Q: What does r²SCAN+D3(BJ) give for a 2D form of orthorhombic ThCaBr6 in Pmma (thickness of 2 layers) (remark: doubtful: the cell may not be fully relaxed)?
A: The calculated direct band gap is 2.630 eV.

Q: What does r²SCAN+rVV10 give for As_Te (site 1 of 6) in trigonal Mo3TiS2Te6 in P3m1 (1/24 substitution)?
A: The average DOS within approximately ±0.4 eV of the Fermi level is 0.264 states/eV per atom.

Task: estimate the DFT-HSE06 result for trigonal Sr7Ba2(10-11) surface in P-3m1 (10.5 Å thick layer) (remark: doubtful: it includes the strain energy of another functional's geometry).
Answer: γ_surf 0.35 J/m2

Task: estimate the DFT-HSE06 result for hexagonal AlAuHf(10-10) surface in P-62m (11.7 Å thick layer).
Answer: average DOS within approximately ±0.2 eV of the Fermi level 0.477 states/eV per atom

Q: What does DFT-PBEsol give for FrAu2As in P21/m?
A: The cell parameter a is 4.730 angstrom, the lattice parameter b is 7.579 angstrom and the length of lattice vector c is 7.747 angstrom.

Task: estimate the HISS result for neutral V_Ti in monoclinic Ti2La5O12 in C2/m (38-site supercell).
Answer: average DOS within approximately ±0.4 eV of the Fermi level 0.670 states/eV per atom

Task: estimate the DFT-r2SCAN result for orthorhombic AlMo2SiGe2 in Amm2.
Answer: volume per atom 14.6 Å³ per atom

Task: estimate the r²SCAN+SOC result for tetragonal Pt2NbMg in P4/mmm.
Answer: average DOS within approximately ±0.2 eV of the Fermi level 0.378 states/eV per atom

Q: What does DFT-HSE06 give for Sb_Ca in rhombohedral RhCaF6 in R-3 (1/4 substitution) (remark: doubtful)?
A: The calculated width of the largest electronic gap close to EF is 1.744 eV, the calculated energy separation between the highest filled and lowest empty states is 0.000 eV, the net spin magnetic moment per cell is 1 μB and the maximum site-projected spin moment is 0.800 μB.

Q: What does DFT-r2SCAN give for Mn_Mo (next to 4 Mo and 4 Nb) in rhombohedral Mo4WNb2 in R3m (1/16 substitution)?
A: The average DOS within approximately ±0.4 eV of the Fermi level is 0.496 states/eV per atom.

Q: What does DFT-PBEsol give for a film, in (11-20) orientation, of Ni2ScLaSi2 (≈8-Å-thick layer with the outermost La substituted by Lu, indices in the ordered crystal's lattice basis)?
A: The mean nearest-neighbour (NN) spacing is 2.477 angstrom, the thickness d from the bottommost to the topmost atom is 6.329 angstrom and the nearest-neighbour distance from a substitution site to the rest of the slab is 2.832 angstrom.

Q: What does DFT-HSE06 give for a neutral Se vacancy (next to 1 Pb and 5 Sn) in PbSn4Se5 in C2/m (30-atom cell)?
A: The calculated width of the largest electronic gap close to EF is 0.406 eV and the calculated energy separation between the highest filled and lowest empty states is 0.406 eV.

Task: estimate the DFT-r2SCAN result for Zn_Ca in monoclinic CaGe2O5 (1/4 substitution).
Answer: substitution energy E_sub 4.67 eV

Q: What does optPBE-vdW give for Sb_Te (site 1 of 3) in trigonal ordered Mg0.5Cd0.5S0.5Te0.5 in P3m1 (1/12 substitution) (remark: doubtful: the moment doesn't fit the electron count, so bands are partly filled on this k-mesh)?
A: The net spin magnetic moment per cell is 0.556 μB and the maximum site-projected spin moment is 0.120 μB.

Q: What does r²SCAN+D3(BJ) give for neutral Te_S (site 3 of 3) in orthorhombic ReMo3S6Te2 in Pmm2 (24-site supercell)?
A: The mean outward NN displacement Δr around the defect is 0.069 angstrom and the maximum host-atom displacement Δr_max is 0.111 angstrom.

Q: What does r²SCAN+D3(BJ)-ATM give for orthorhombic NbLi3O4 in Pmn21?
A: The electron band mass is 3.44 m₀.

Task: estimate the HISS result for neutral V_Fe in tetragonal Co3Fe2 in I4/mmm (25-site supercell).
Answer: average DOS within approximately ±0.4 eV of the Fermi level 0.176 states/eV per atom, spin polarisation of the electronic states near the Fermi level 12.75 %, net spin magnetic moment per cell 54.16 μB and maximum site-projected spin moment 3.288 μB

Q: What does HISS give for neutral S_i in monoclinic WTa3S7Se in Cm (36-site supercell)?
A: The average DOS within approximately ±0.4 eV of the Fermi level is 0.398 states/eV per atom.

Q: What does PET-MAD-S 1.6 (machine-learned potential) give for a neutral Te vacancy (site 1 of 6) in Cd2HgTe3 in Cm (36-atom cell, from the pure elements)?
A: The E_f is 2.83 eV.

Task: estimate the DFT-PBEsol result for neutral Al_Ni in tetragonal AlNi2V in P4/mmm (32-atom supercell, elemental reference states).
Answer: E_f 0.86 eV

Task: estimate the DFT-r2SCAN result for the (10-10) surface of kotulskite (PdTe) in P63/mmc (14.4 Å film).
Answer: γ_surf 0.46 J/m2

Q: What does DFT (LDA) give for monoclinic ordered Zr0.5Ti0.5Ge0.5Si1.5(100) surface in C2 (8.7 Å thick layer)?
A: The average DOS within approximately ±0.2 eV of the Fermi level is 0.502 states/eV per atom.

Q: What does HSEsol give for N_O (5-fold site) in monoclinic NbScSr2O6 in C2/m (1/24 substitution) (remark: doubtful)?
A: The calculated width of the largest electronic gap close to EF is 1.923 eV.

Task: estimate the r²SCAN+D4 result for neutral Li_Si in monoclinic In2Li2SiS6 in Cc (44-site supercell).
Answer: net spin magnetic moment per cell 1 μB and maximum site-projected spin moment 0.239 μB